Simulation summary

[r2SCAN+rVV10 shifted to the HSE06 gap] C9H18Cu2N7 [P-1]: refractive index at long wavelengths = 1.65, electronic permittivity = 2.73, refractive index at 589 nm = 1.68, birefringence at long wavelengths = 0.086, birefringence at 589 nm = 0.090, Abbe number = 38
[r2SCAN+rVV10 shifted to the HSE06 gap] calcium scandium telluride CaSc2Te4 [Imma, no. 74]: refractive index at long wavelengths = 2.96, electronic permittivity = 8.78, refractive index at 589 nm = 3.87, birefringence at long wavelengths = 0.076, birefringence at 589 nm = 0.328, onset of direct absorption at 1 per μm = 1.63 eV
[r2SCAN shifted to the HSE06 gap] SrPuO3 [Imma]: refractive index at long wavelengths = 2.02, electronic permittivity = 4.08, refractive index at 589 nm = 2.08, birefringence at long wavelengths = 0.130, birefringence at 589 nm = 0.181, Abbe number = 22
[r2SCAN+rVV10 shifted to the HSE06 gap] cesium potassium zirconium chloride CsKZrCl6 [P-31c, no. 163]: refractive index at long wavelengths = 1.65, electronic permittivity = 2.72, refractive index at 589 nm = 1.68, birefringence at long wavelengths = 0.006, birefringence at 589 nm = 0.006, Abbe number = 29
[r2SCAN+U+rVV10 shifted to the HSE06 gap] V3OF11 [P2_1, no. 4]: refractive index at long wavelengths = 1.76, electronic permittivity = 3.10, refractive index at 589 nm = 1.80, birefringence at long wavelengths = 0.138, birefringence at 589 nm = 0.142, Abbe number = 25
[r2SCAN+rVV10 shifted to the HSE06 gap] cesium lithium bismuth antimonide Cs2Li4BiSb [Pmm2, no. 25]: refractive index at long wavelengths = 2.55, electronic permittivity = 6.49, refractive index at 589 nm = 3.21, birefringence at long wavelengths = 0.043, birefringence at 589 nm = 0.309, onset of direct absorption at 1 per μm = 1.78 eV
[r2SCAN+U shifted to the HSE06 gap] Sr2MnAlO5 [Ima2]: refractive index at long wavelengths = 1.90, electronic permittivity = 3.61, refractive index at 589 nm = 1.96, birefringence at long wavelengths = 0.168, birefringence at 589 nm = 0.215, Abbe number = 19
[r2SCAN+U shifted to the HSE06 gap] CsBa2UO5 [Immm]: refractive index at long wavelengths = 1.92, electronic permittivity = 3.68, refractive index at 589 nm = 1.96, birefringence at long wavelengths = 0.077, birefringence at 589 nm = 0.082, Abbe number = 34